With r2SCAN+rVV10, we obtain for amorphous Ge12Sb12Se76 (remark: a learned potential made the glass) a density of 4.530 g/cm³, a Young's modulus of 14.8 GPa, a mean coordination of 2.40, a mean bond length of 2.455 Å and a formation energy of -0.0943 eV/atom.
With r2SCAN with HSE06's shift, we obtain for melt-quenched amorphous Hf$_{19.9}$Sc$_{12.9}$Sr$_{4.1}$O$_{63.2}$ (remark: a learned potential made the glass) a theoretical Tauc gap of 5.52 eV and a refractive index at 633 nm of 2.041.
With r2SCAN+rVV10, we obtain for melt-quenched amorphous B$_{26.5}$Zn$_{16.9}$O$_{56.6}$ (remark: a learned potential made the glass) a density of 3.404 g/cm³, a Young's modulus of 58.5 GPa, a mean coordination of the cations of 3.68, a mean bond length of 1.674 Å and a formation energy of -2.21 eV/atom.
With r2SCAN with HSE06's shift, we obtain for melt-quenched amorphous Hf$_{24.2}$Zr$_{4.6}$Nb$_{3.9}$O$_{67.3}$ (remark: a learned potential made the glass) a theoretical Tauc gap of 4.40 eV and a refractive index at 633 nm of 2.141.
Calculations on melt-quenched amorphous In$_{18.1}$Ga$_{9.6}$Sn$_{7.7}$Al$_{3.1}$O$_{61.5}$ with r2SCAN+rVV10 (remark: a learned potential made the glass) yield a density of 6.183 g/cm³, a Young's modulus of 115 GPa, a mean coordination of the cations of 5.33, a mean bond length of 2.057 Å and a formation energy of -1.93 eV/atom.
Calculations on melt-quenched amorphous germanium-silicon-tellurium (33 at.% Ge, 33 at.% Si and 34 at.% Te) with r2SCAN with HSE06's shift (remark: a learned potential made the glass) yield a refractive index at 1550 nm of 4.148.
With r2SCAN with HSE06's shift, we obtain for melt-quenched amorphous In$_{17.8}$Sn$_{14.2}$Zr$_{4.4}$O$_{63.7}$ (remark: a learned potential made the glass) a refractive index at 633 nm of 2.108.
With a learned potential, we obtain for amorphous Sr57Si43 oxide a density of 3.742 g/cm³, a number density of 64.50 atoms/nm³ and a mean coordination of the cations of 5.646.